layered hexagonal (held flat) Al0.67Sc0.33N with B on 16.7% of the cation sites, clamped to the wurtzite phase's (0001) plane at -3% biaxial strain, one quasi-random Al24Sc16B8N48 cell
functional: HSE06 on r2SCAN+rVV10 geometries
remark: this method missed its lab check
calculated E_gap (counting any defect levels): 3.57 eV

α-cristobalite SiO2(101) (4.9 single silanols per nm²) with adsorbed W(CO)6, molecularly adsorbed at 0.61 per nm²
functional: ωB97M-V//r2SCAN+rVV10
remark: the same calculation in r2SCAN+rVV10 missed its lab check
electronic adsorption energy ΔE_ads, exothermic negative: -0.59 eV

amorphous HfO2 with 6.7 OH per nm², C atom (bonded to 3 H and O) of intact adsorbed SiMe3(OMe), coverage 0.84 per nm²
functional: r2SCAN on r2SCAN+rVV10 geometries
remark: one small patch, and a learned potential made the glass
Bader effective charge of carbon in the ground state: 0.42 e
Bader charge on C in the core-hole state, including the charge of the hole: -0.61 e
increase in the adsorbate's Bader electron population with the core hole (an overestimate of the charge transfer): 0.11

a regular As-As bond near the interface of Al2O3 on As-terminated GaAs(001), 1.0 Å into the GaAs from interface 1, the upper As-terminated (001) face of GaAs against Al2O3, total charge 0, reaction: As-As + H2 → As-H + H-As
functional: DFT-r2SCAN
remark: one path at one site in one model; not checked against measurements
initial-state energy relative to the isolated neutral site and gas-phase H2: 0.09 eV
ETS − E(site⁰) − E(H2, gas): 1.48 eV
EFS relative to neutral site + H2(g): 0.54 eV

reaction Ir(Me-amd)(CO)* → Ir(Me-amd)* + CO* on Al/Ir-terminated IrAl(110), Me-amd: N,N'-dimethylacetamidinate
functional: RPBE//rev-vdW-DF2
Ea from the adsorbed reactant: 1.25 eV

O vacancy with added H near the amorphous SiO2/amorphous InGaZnO4 interface (model 2), at a depth of 6.6 Å in amorphous InGaZnO4 from interface 1
functional: DFT-r2SCAN
remark: one site in one model; shallow levels aren't counted; the passivant doesn't stay bonded at the defect; includes a wider rearrangement of the stack; its depth differs with its charge
only stable charge state within the gap of amorphous InGaZnO4: 3 e

MeOH adsorbed on hydroxylated monoclinic ZrO2(-111), with 4.5 bridging OH per nm², molecularly adsorbed at 0.75 per nm²
functional: r2SCAN+rVV10
remark: a bond of the surface opens
shortest O-Zr bond length between adsorbate and surface: 2.23 Å
shortest H···acceptor distance in an O-H···O hydrogen bond from the adsorbate: 1.45 Å
largest change in O-H bond length on adsorption: 0.097 Å
largest change in C-O bond length on adsorption: 0.007 Å
largest change in C-H bond length on adsorption: 0.004 Å

polar orthorhombic (Pca21) HfO2 with In on 3.12% of the cation sites and Ta on 3.12% of the cation sites, stress-free, Hf30InTaO64 SQS supercell, one configuration
functional: DFT-PBEsol
remark: not checked against measurements
average high-frequency dielectric constant ε∞: 5.17

gallium-doped AlN, rocksalt phase, doping level 8.33% of cation sites, stress-free, Al44Ga4N48 SQS supercell, one configuration
functional: r2SCAN+rVV10
average QTAIM atomic charge of Al: 2.54 e
average QTAIM atomic charge of Ga: 1.80 e
average QTAIM atomic charge of N: -2.48 e

a free-standing (110) film of 6 cation layers cut from tetragonal (P42/nmc) Hf0.5Zr0.5O2, indexed on a 3.6 × 3.6 × 5.2 Å cell, Hf and Zr in alternate planes, with 1 H2O taken up on each face per 26 Å² cell
functional: r2SCAN+rVV10
remark: not checked against measurements; it may have no barrier to the lower form; only metastable
average bond length d_avg in cation layer 1 from the surface (mean of both sides of the slab): 2.123 Å
average bond length d_avg in cation layer 2 from the surface (mean of both sides of the slab): 2.158 Å
average bond length d_avg in cation layer 3 from the surface (mean of both sides of the slab): 2.141 Å

self-trapped holes (peroxide, charge state +2) in amorphous In-Ga-O (In:Ga = 1:1), on atoms at most a few Å from an O site at the VB maximum, starting bond distances to Ga/In/In = 1.91/2.04/2.13 Å, EC − EF = 0, ref. perfect film
functional: DFT-HSE06
remark: a learned potential made the glass; not checked against measurements, and a related check on crystals missed; one site in one model
E_form, charge state +2: 3.88 eV

wz-Zn0.67Mg0.33O with Y and compensating vacancies on 4.17% and 2.08% of the cation lattice sites, respectively, no applied stress, one quasirandom Zn29Mg16Y2O48 supercell, single-domain homogeneous reversal by way of the h-BN-type structure
functional: DFT (LDA)
remark: not checked against measurements
polarization reversal barrier: 32.6 meV per formula unit
end-point energy difference of the switching path (final minus initial) at fixed dopant arrangement: 0.7 meV per formula unit

the gas-phase dissociative electron attachment e⁻ + TiH2Cl → TiHCl + H⁻
functional: B2GP-PLYP-D3(BJ)//ωB97X-D3(BJ)
remark: not checked against measurements
thermochemical threshold at 0 K: 1.93 eV

a-GaZnO (Ga:Zn = 5:1), O atom (bonded to 2 Ga and 1 Zn; 3.32 Å from the defect) at an O vacancy (charge +2; the missing O was bonded to 1 Ga and 2 Zn; nearest metals Ga at 2.3 Å, Zn at 2.9 Å, Ga at 2.9 Å, Zn at 2.9 Å and Ga at 3.3 Å)
functional: HSE06 on r2SCAN geometries
remark: such values missed their lab check; a learned potential made the glass
nuclear quadrupole coupling constant C_Q of ¹⁷O: 5.73 MHz

ring-opening reaction of cyclo[C(CH2CH3)(O)CCCHCH]* to adsorbed CH3CH2C(C)(O)CHCHC over Rh(211)
functional: RPBE//rev-vdW-DF2
remark: not checked against measurements
reaction energy with each species adsorbed separately: -0.55 eV

4H-silicon carbide, C interstitial (C_{i}), 4H polytype, charge -1, spin 1/2, about Cs symmetry, nucleus: Si with 4 C at 1.78 to 1.90 Å, 2.53 Å from the atom with the most spin, mean of 2 alike
functional: DFT-HSE06
remark: the isotropic part lacks core polarization
smallest-magnitude principal value of the ²⁹Si hyperfine tensor: -97.3 MHz
²⁹Si principal hyperfine coupling constant (intermediate in magnitude): -98.3 MHz
²⁹Si A-tensor eigenvalue of greatest magnitude: -120 MHz

reaction SiHOH* → OH* + SiH* on Mo/Si-terminated tetragonal MoSi2(110)
functional: harmonic transition-state theory on r2SCAN+rVV10//rev-vdW-DF2
remark: the same calculation in rev-vdW-DF2 missed its lab check on barriers
lg(k_fwd/s⁻¹) at 200 °C: -0.2
lg(k_fwd/s⁻¹) at 300 °C: 2.0
lg(k_fwd/s⁻¹) at 400 °C: 3.6
log₁₀(k_−1/s⁻¹), reverse step, per site with θ = 1 for each reacting adsorbate, T = 300 °C: 3.9

non-crystalline Si3N4 with 4.3 surface NH2 and 4.3 surface NH per square nanometer, bis(acetylacetonato)dioxomolybdenum adsorbed on a full inhibitor layer of acetylacetone (enol) (bound by Hacac + NH2* → C5H7O2* + NH3; 3.4 per nm²), less one molecule per cell,, 1.16 nm² supercell
functional: HSE06-D3(BJ)//r2SCAN+rVV10
remark: not checked against measurements; crowded by its periodic images; one patch of a glass that a learned potential made; the slab has a lower form
ΔE_ads for the molecularly adsorbed state (negative = stable): -1.15 eV

clean (110)-oriented RuAl surface, Al atom (bonded to 3 C, and to 2 Ru and Al of the surface) of intact adsorbed AlMe3, surface coverage 1.00 nm⁻²
functional: r2SCAN ΔSCF on r2SCAN+rVV10 geometries
remark: not checked against measurements
core-level Al 2p3/2 binding-energy shift (relative to Al bonded to 3 C in gaseous AlMe3, after adding the adsorbate-free surface's work function): -1.85 eV
initial-state part of the Al 2p3/2 shift (relative to Al bonded to 3 C in gaseous AlMe3, after adding the adsorbate-free surface's work function): 1.01 eV
final-state (screening) part of the Al 2p3/2 shift (relative to Al bonded to 3 C in gaseous AlMe3, after adding the adsorbate-free surface's work function): -2.86 eV

isolated neutral Ga–Sb atom pair, putative electronic ground state
functional: scalar-relativistic r2SCAN
E(next) − E(lowest) for the electron configurations found at R = 2 Å: 0.06 eV
E(next) − E(lowest) for the electron configurations found at R = 2.2 Å: 0.50 eV
E(next) − E(lowest) for the electron configurations found at R = 2.4 Å: 0.34 eV

rearranged form of fluorinated β-Ga2O3(010), with terminal F and bridging F, after replacing 2.9 O per nm² by 2 F each, 1.37 nm² surface cell
functional: r2SCAN+rVV10
remark: a rebuilt layer, which a real surface needn't reach
initial mean Bader charge of surface Ga later bonded to 1 added F: 2.03 e
final-state mean Bader charge of surface gallium bonded to 1 added F: 2.07 e
mean bond distance ⟨r⟩ before surface treatment for the surviving backbonds to F and O of a surface Ga atom to which the treatment attaches 1 new F: 1.945 Å
average bond length d_avg of unbroken back bonds to F and O (modified surface, surface Ga bonded to 1 added F): 1.938 Å

amorphous SiBCN with 8 at.% H (Si28B24N54C8H10 model), one Ar atom, at the bottleneck of one simulation cell, in a ring of 4 Si, 4 B, 2 C and 6 N atoms, centered 1.71 Å from the nearest atom of the unperturbed glass, shortest contact Ar–H 2.22 Å
functional: r2SCAN+rVV10
remark: the glass is a bond-switching model
jump length across the barrier: 11 Å
maximum host-atom displacement between the endpoints of the migration step: 1.5 Å
migration energy Em for that individual jump from its shallower side, computed with coarser settings: 1.72 eV
ETS − E(deeper site) for that single hop at coarser settings: 1.75 eV

(100) surface of HfF4, reaction HfH3* + F* + SiH4(g) → HfH4* + SiH3F(g) at a top Hf atom (originally bonded to 6 F), 1.52 nm² surface cell
functional: rev-vdW-DF2//r2SCAN+rVV10
remark: not checked against measurements
reaction energy of the ligand uptake step: 0.90 eV

a-In–Ga–Zn–O with cation ratio In:Ga:Zn = 1:3:2, O atom (neighbours Ga at 1.83 Å (which has 4 O), Ga at 1.84 Å (4 O)), quenched sample no. 3, free of defects
functional: DFT-r2SCAN
remark: not checked against measurements; a learned potential made the glass
initial-state O 1s core-level binding energy shift relative to the O average in the defect-free film: -0.43 eV